{"formula": "wurtzite aluminum nitride", "sg": "P63mc, no. 186", "case": "Al-site Ca complexed with Al-site Ca (CaAl–CaAl), charge -1, spin 1/2, about Cs symmetry, nucleus: Ca with 5 N at 2.17 to 2.81 Å, part of the defect, 2.27 Å from the atom with the most spin", "xc": "DD-PBE0 on HSE06 geometries", "CQ(⁴³Ca) [MHz]": -4.01, "spin-up minus spin-down electron count in the atom's Voronoi cell [electrons]": 0.011}
{"formula": "gas-phase ligand exchange between SiH(CH2CH3)(CH3)2 and Zn(C2H5)2 to form SiH(CH2CH3)2(CH3) and Zn(C2H5)(CH3)", "xc": "transition-state theory with Eckart tunneling on PBE0-D3(BJ)//ωB97X-D3(BJ)", "remark": "not checked against measurements", "log10 of the high-pressure-limit rate constant (cm³ molecule⁻¹ s⁻¹) at 100 °C": -42.2, "log10 of the high-pressure-limit rate constant (cm³ molecule⁻¹ s⁻¹) at 200 °C": -36.9, "log10 of the high-pressure-limit rate constant (cm³ molecule⁻¹ s⁻¹) at 300 °C": -33.4, "log10 of the high-pressure-limit rate constant (cm³ molecule⁻¹ s⁻¹) at 400 °C": -30.9}
{"formula": "Cu2Al3", "sg": "P-3m1, no. 164", "case": "free-standing [10-10] nanowire (d = 0.74 nm), 21 atoms per repeat, as Al13Cu8", "xc": "DFT-r2SCAN", "remark": "partly reconstructed from the ideal cut", "mean change in bond length after relaxation, relative to the as-cut structure [%]": 3.5, "largest center-to-center distance between atoms across the nanowire [Å]": 5.6}
{"formula": "amorphous In-Ga-Zn oxide (In:Ga:Zn = 3:2:1)", "case": "Zn atom (bonded to 5 O; 3.86 Å from the defect) at an O vacancy (charge +2; the missing O was bonded to 1 In and 2 Ga; nearest metals Ga at 1.7 Å, In at 2.4 Å, Ga at 2.9 Å, Ga at 3.0 Å and In at 3.4 Å)", "xc": "DFT-r2SCAN", "remark": "such values missed their lab check; a learned potential made the glass; includes a lasting rearrangement of the glass", "⁶⁷Zn quadrupole coupling constant (C_Q) [MHz]": 20.6, "EFG tensor asymmetry": 0.87}
{"formula": "one Na atom on free-standing monolayer 1H-WS2 with a vacancy of one W and all its six S neighbours", "case": "at its deepest site", "xc": "r²SCAN+rVV10", "r_min(Na–S) [Å]": 3.32}
{"formula": "O at an interstitial site near the interface between (11-20)-oriented 4H-SiC and its SiO2 overlayer", "case": "1.4 Å into the 4H-SiC from interface 1, bonded to 2 Si at charge +2, bonded to 3 Si at charge -2", "xc": "HISS", "remark": "one site in one model; includes a wider rearrangement of the stack; its rebonding leaves an atom further out short of a bond; the defect moves or rebonds away from this site; the same calculation in HSE06 missed its lab check", "effective correlation energy U_eff at charge state +1 [eV]": 1.24, "effective correlation energy U_eff at charge state 0 [eV]": 2.82}
{"formula": "α-alumina", "sg": "R-3c, no. 167", "case": "Al-site Mg complexed with an O vacancy (MgAl–VO), net spin 0 μB at charge +1 and 1 μB at charge 0", "xc": "DD-r²SCAN", "remark": "such values missed their lab check", "emission bandwidth at 0 K for electron capture by a center of charge +1 [eV]": 0.78, "0 K emission peak width (FWHM) for capture of a VBM hole by the 0 charge state [eV]": 0.79}
{"formula": "homogeneous gas reaction SnCl2 + SiF2 → Sn(SiClF2)Cl (bond insertion)", "xc": "ωB97X-D3(BJ)", "q_Hirshfeld(Sn) in the product [e]": 0.38, "q_Hirshfeld(Si) in the product [e]": 0.33}
{"formula": "amorphous SiO2 surface with 4.1 OH groups per nm²", "case": "band of the Si-O stretch of OH bonded to Si (the lower in wavenumber of 2 such; one mode per cell) at the reacting site before the step O-SiHCl2* + H2O → O-SiHCl(OH)* + HCl (earlier: SiHCl3 binds at O-H and loses Cl as HCl), 1.5 nm² cell", "xc": "DFT-PBEsol", "remark": "not checked against measurements; one small patch, and a learned potential made the glass; rough, from few k-points", "in-plane IR intensity per cell (x + y) [km/mol]": 420}
{"formula": "amorphous InZnO_x (In/Zn = 1/5)", "case": "Zn atom (bonded to 5 O; 3.57 Å from the defect) at an O vacancy (charge 0; the missing O was bonded to 1 In and 3 Zn; nearest metals Zn at 1.6 Å, Zn at 2.1 Å, Zn at 2.3 Å, In at 2.6 Å and Zn at 3.3 Å)", "xc": "DFT-r2SCAN", "remark": "not checked against measurements; a learned potential made the glass; with the core hole its sign may differ", "initial-state ΔBE(Zn 1s) vs. the Zn mean in the defect-free film [eV]": 0.04, "initial-state Zn 1s core-level binding energy shift relative to the same atom in the defect-free structure [eV]": 0.14}
{"formula": "intermediate along the protonolysis pathway Ta(OH)3Br2(g) + H2O(g) → Ta(OH)4Br(g) + HBr(g)", "case": "singlet, whose only reacting bonds are the old H-O and the new Ta-O", "xc": "PW6B95-D3(BJ)//ωB97X-D3(BJ)", "remark": "not checked against measurements", "enthalpy relative to the separated reactants at 298 K [kJ mol⁻¹]": -10.1}
{"formula": "single Re atom on bicrystalline freestanding monolayer h-BN, 21.8° tilt boundary, 5-7 ring structure with N-N bonds", "xc": "r²SCAN+rVV10", "remark": "not checked against measurements; the saddle is unconfirmed; assumes that the spin changes freely", "Eb for penetration through the sheet, from the most stable site [eV]": 2.98}
{"formula": "Si0.5Ge0.5(100), with OH on each dimer's Si and H on its Ge, on alternate sides of the row", "case": "band of the Si-O stretch of OH bonded to Si (2 modes per cell) at the reacting site after the step O-H* + MoO2Cl2 → O-MoO2Cl* + HCl, 1.2 nm² cell", "xc": "DFT-PBEsol", "remark": "not checked against measurements; one random arrangement of the alloy; the product may have lower forms", "IR intensity per cell from the dynamic dipole normal to the surface [km/mol]": 40}
{"formula": "(21-31) twinning boundary in Hf (hcp)", "xc": "PBEsol + Landauer transport", "remark": "the same calculation in r2SCAN missed its lab check; may depend on the cell's size", "AR [fΩ m²]": 2.85, "mean reflection coefficient for electrons [%]": 60.0, "conductance per area from the Landauer formula [×10¹⁵ S/m²]": 0.2106}
{"formula": "In-Ga-Zn oxide (amorphous, 2:1:3 metal atomic ratio)", "case": "Ga atom (bonded to 4 O; 3.76 Å from the defect) at an O vacancy (charge 0; the missing O was bonded to 2 In and 2 Zn; nearest metals In at 1.3 Å, Zn at 2.1 Å, In at 2.4 Å, Zn at 3.1 Å and Zn at 3.1 Å)", "xc": "LAK on r²SCAN geometries", "remark": "such values missed their lab check; a learned potential made the glass; the sign means little, as η is near 1", "⁷¹Ga quadrupolar coupling constant C_Q [MHz]": -10.5}
{"formula": "Li-B co-doped h-BN-like ZnO (8.33% Li, 8.33% B of cation sites), constrained to be planar", "case": "stress-free, one quasi-random Zn40Li4B4O48 cell", "xc": "HSE06 on r²SCAN+rVV10 geometries", "remark": "not checked against measurements", "energy relative to the wurtzite phase [meV per formula unit]": 178.1}
{"formula": "bare Cu(111)", "case": "reaction CCTBA → CO* + C11H10Co2O5* (dissociative adsorption), 0.88 nm² cell", "xc": "RPBE//r²SCAN+rVV10", "remark": "r2SCAN+rVV10 missed its lab check on barriers", "ΔE‡ (from the adsorbed state) [eV]": 0.17, "apparent activation energy (TS relative to the separated reactants) [eV]": 2.58, "Ea,rev [eV]": 1.46, "ΔE‡_overall, largest rise from any state to a subsequent one [eV]": 2.58}
{"formula": "HfZrO4", "sg": "Pc", "case": "Ge on Hf's site, net spin 0 μB at charge 0 and 1 μB at charge -1", "xc": "DFT-HSE06", "remark": "one charge is never the lowest (negative U); one vibration describes it poorly; the host also self-traps holes; such values missed their lab check", "0 K emission peak width (FWHM) for capture of a VBM hole by the -1 charge state [eV]": 0.48}
{"formula": "W at the Cu(111)/TaN(0001) coincidence interface with N-terminated WC-type TaN", "case": "one solute atom per 0.66 nm², matched at 4:3 surface cells, rotated by 30°, TaN strained by -0.6% and -0.6%", "xc": "DFT-r2SCAN", "remark": "this method missed its lab check; an idealized interface, with no sites tried inside the TaN; the two sides sheared, so it depends on the coverage; the fracture surfaces are metastable", "Rice-Wang strengthening energy per solute atom (positive = strengthening, negative = embrittling), solute remaining on the TaN surface [eV]": -0.49, "ΔW_sep/A, solute on the TaN fracture surface [J/m^2]": -0.12}
{"formula": "Nb", "sg": "Im-3m", "case": "Ta on Nb's site at the 1/2⟨111⟩ 71° mixed dislocation, Burgers vector 1/2⟨111⟩, line along ⟨111⟩, glide plane (110), one defect per 8.5 Å of line", "xc": "DFT-PBEsol", "nearest-neighbor distance of Ta at the dislocation core [Å]": 2.75, "Löwdin charge on Ta at the dislocation core [e]": 0.09, "distance from the dislocation core center to the most stable site [Å]": 5.5, "excess Voronoi volume of its most stable site in the clean dislocation core [%]": -1.7}
{"formula": "near-interface V_O–H defect in the a-Al2O3/β-Ga2O3(-201) stack", "case": "5.0 Å into the amorphous Al2O3 from interface 1", "xc": "DFT-r2SCAN", "remark": "one site in one model; a lower structure may be missing; the passivant doesn't stay bonded at the defect; not checked against measurements", "binding energy (positive if bound) relative to a free H atom (Fermi level at the VBM of β-Ga2O3) [eV]": 4.13, "binding energy (positive if bound) relative to a free H atom (Fermi level at mid-gap of β-Ga2O3) [eV]": 2.62}
{"formula": "amorphous InGaZnO4 with 6.9 OH per nm²", "case": "band of the antisymmetric Si-C stretch of CH3 bonded to Si (mixed with the rock of CH3 bonded to Si; skeletal bend at Si bonded to two C and two O; one mode per cell) at the reacting site after the step O-H* + O-SiMe2(NMe2)* → (O)2SiMe2* + HNMe2 (earlier: SiMe2(NMe2)2 binds at O-H and loses NMe2 as HNMe2), 1.2 nm² cell", "xc": "r²SCAN+rVV10", "remark": "not checked against measurements; one small patch, and a learned potential made the glass; the product may have lower forms", "IR intensity per cell from the dynamic dipole normal to the surface [km/mol]": 33}
{"formula": "the gas-phase dissociation V(NtBu)H3⁺ (rearranged) → VH3 + NtBu⁺ (rearranged)", "xc": "ωB97M-V//ωB97X-D3(BJ)", "remark": "not checked against measurements; unsure, as CCSD(T) disagrees; the double hybrid and the other functionals disagree; spin-contaminated; lacks the spin-orbit correction", "D(0 K) [eV]": 3.68}
{"formula": "the gas-phase abstraction SnCl4 + GeH3 → SnCl3 + GeH3Cl", "xc": "ωB97M-V//ωB97X-D3(BJ)", "Eckart transmission coefficient for the highest-energy transition state at 100 °C": 1.1, "Eckart transmission coefficient for the highest-energy transition state at 200 °C": 1, "Eckart transmission coefficient for the highest-energy transition state at 300 °C": 1, "Eckart transmission coefficient for the highest-energy transition state at 400 °C": 1}